a free-standing (001) film of 6 cation layers cut from monoclinic (P21/c) HfO2 (1×2 cell, bare) was studied in r²SCAN on r²SCAN+rVV10 geometries (remark: not checked against measurements), where its surface energy (mean of both faces) equals 1.7 J/m2, its energy relative to the bulk monoclinic (P21/c) phase equals 462.2 meV per cation and its magnitude of the difference between its faces' vacuum levels equals 0.00 eV.
Within r²SCAN ΔSCF on r²SCAN+rVV10 geometries, a surface W atom (bonded to 6 C; 2.8 Å below the surface's top heavy atom; one of 12 alike) of bare WC(0001), ending in W (remark: its lab check passed, but had no case like this; the slab is probably too thin, so it may be 0.4 eV off; its calibration, in a metal, may not carry over) is found to have a core-level W 4f7/2 binding energy (from the Fermi level, calibrated to one measured line) of 31.75 eV.
Within DD-PBE0 on HSE06 geometries, N at the O position next to H in an interstitial position in zircon-type HfSiO₄ (charge +1, spin 1/2, about C1 symmetry) (remark: this charge is never the stable one) is found to have a net spin on all the H atoms of 0.03 electrons, a net spin on all the Hf atoms of 0.00 electrons, a net spin on all the N atoms of 0.74 electrons, a net spin on all the O atoms of 0.22 electrons and a net spin on all the Si atoms of 0.00 electrons.
Chlorine trapped by the copper vacancy in CuAl₂ (I4/mcm, no. 140) was studied in PBEsol on rescaled r²SCAN geometries (remark: not checked against measurements), where its log10 of the vacancies per host atom needed to trap half of the Cl (100 °C) equals -10.1, its log10 of the vacancies per host atom needed to trap half of the Cl (400 °C) equals -6.3 and its log10 of the vacancies per host atom needed to trap half of the Cl (800 °C) equals -4.6.